Simulation summary

PET-OMat-S (machine-learned potential) gives Zr2TiNi (P4/mmm) an elastic stiffness constant C44 of 53.33 GPa, an isotropic Poisson ratio (VRH) of 0.352, a longitudinal sound speed in the polycrystalline material of 4.934 km/s, a polycrystalline transverse sound velocity of 2.357 km/s and a θ_D from elastic constants of 300.2 K.
HSE06+BSE predicts that Na2Al2Se3S (P1) has an index of refraction n at a wavelength of 589 nm accounting for electron-hole attraction of 2.367.
revPBE0 predicts that Au1 La1 O3 (No. 40) (remark: without LO-TO splitting) has a highest phonon wavenumber at q = 0 (without LO–TO splitting) of 675 cm-1.
OFR2 predicts that As4 Ni1 Zr2 (No. 115) has a near-Fermi-level density of states (DOS, window half-width ≈ 0.2 eV) of 0.304 states/eV per atom.
HSE06+D3 gives S1 Se1 W1 (No. 187) (under +1.2% shear between [1-100] and [0001]) a mean distance to the closest neighbouring atom of 2.453 Å, a shortest S–neighbor distance in the first coordination shell of 2.403 Å and a distance from sulfur to the furthest atom in its first coordination sphere of 2.404 Å.
DFT (r2SCAN) predicts that Fe1 Ge4 Pd2 Ru1 Sr2 (No. 21) (remark: doubtful) has a highest Gamma-point phonon wavenumber of the calculated cell of 240.4 cm-1, a largest local magnetic moment (spin contribution) of 2.867 Bohr magnetons and a mixing enthalpy with respect to I-4m2 SrPdRuGe2 and I-4m2 SrPdFeGe2 of 7.099 meV/atom.
Stillinger-Weber (force field) predicts that Hg4Zn4Se7S (P1) has a bulk elastic modulus of 61 GPa.
DFT (LDA) gives Ge2Si5C (Pmm2) a near-Fermi-level density of states (DOS, window half-width ≈ 0.2 eV) of 0.056 states/eV per atom.
In experiments on unstrained MgSe (zincblende, F-43m), the band gap is 4.0 eV. DFT-PBEsol gives wurtzite MgSe (No. 186) (+3.6% (11-20) biaxial strain) a computed smallest valence-to-conduction band gap at the same k-point of 2.178 eV.
hybrid DFT (HSE06) predicts that Hf1 Lu2 N3 (No. 164) has an E_form of -1.89 eV atom⁻¹.
SevenNet-0 (machine-learned potential) gives Cu1 F6 Pt1 (No. 148) (under uniaxial strain of +2% in the [0001] direction) a strain energy of 0.584 meV/atom and a stress along the uniaxial loading direction (positive for tension) of 0.740 GPa.
r²SCAN+D3(BJ) gives F8 Mg1 Nb1 O2 V1 (No. 8) a ρ_calc of 3.054 g/cm³, a mean distance to the closest neighbouring atom of 1.815 Å, an a of 8.713 Å, a b-axis lattice constant of 6.534 Å, a conventional unit cell angle β of 117.6 degrees and a mean nearest-neighbor distance d_NN(Nb) of 1.689 Å.
DFT-PBEsol gives Li5 P1 S1 (No. 123) a harmonic average of the effective mass of holes over crystal directions of 0.431 mₑ, a Hill shear modulus of 38.64 GPa, an aggregate Young's modulus Y (VRH) of 89.39 GPa, an elastic stiffness constant C11 of 108.3 GPa and an elastic stiffness constant C12 of -1.18 GPa.
In experiments on unstrained Sb (amorphous), the band gap is 0.1 eV. v2-sregTM predicts that rhombohedral Sb (No. 166) (-3% (10-10) biaxial strain) has a computed band gap of 0.00 eV.
DFT-PBEsol gives Cd1 Ga2 Hf1 (No. 123) a bulk elastic modulus of 106 GPa.
DFT (r2SCAN) predicts that Sc6Bi2SbS3 (C2/m) has a ρ_calc of 5.769 g/cm³, a mean distance to the closest neighbouring atom of 2.718 Å, an a of 6.748 Å, a b-axis lattice constant of 11.69 Å, a unit-cell parameter c of 6.983 Å and a conventional unit cell angle β of 108.8 degrees.
DFT (r2SCAN) gives ZnMg3SeTe3 (Pmm2) a harmonic average of the effective mass of holes over crystal directions of 0.715 mₑ.
DFT-PBEsol predicts that Al1 Fe1 Mn1 Mo1 (No. 99) (+3.6% (100) biaxial strain) has a near-Fermi-level density of states (DOS, window half-width ≈ 0.2 eV) of 0.493 states/eV per atom, an average Fermi velocity of 2.527 10⁵ m/s, a strain energy of 39.25 meV/atom and a mean biaxial stress (tension positive) of 13.68 GPa.
DFT-PBEsol gives CdZn3SiO6 (R3m) a lowest zone-center optical phonon frequency (negative if imaginary) of 35.50 cm-1.
hybrid DFT (HSE06) predicts that Al1 Co1 Cu1 Ti1 (No. 216) (remark: doubtful: a missing or small moment may come from starting with too little spin, or none) has an E_form of -0.26 eV atom⁻¹.
PBEsol+D3(BJ) predicts that Cd1 I4 Na2 (No. 65) has a harmonic average of the effective mass of holes over crystal directions of 0.994 mₑ, a Hill shear modulus of 9.85 GPa, an aggregate Young's modulus Y (VRH) of 24.56 GPa, an isotropic Poisson ratio (VRH) of 0.247 and a longitudinal sound speed in the polycrystalline material of 2.466 km/s.
HISS+SOC gives Si3Al5 (Cmmm) a volume per atom of 15.2 Å³ per atom.
r²SCAN+rVV10 predicts that Sc2NiGa (P4/mmm) has a near-Fermi-level density of states (DOS, window half-width ≈ 0.2 eV) of 0.572 states/eV per atom and an average Fermi velocity of 4.109 10⁵ m/s.
MACE-MPA-0+D3(BJ) (machine-learned potential) gives wolframite-type NiMoO4 (-3% (001) biaxial strain) (remark: not the ground state) a lowest zone-center optical phonon frequency (negative if imaginary) of 89.42 cm-1.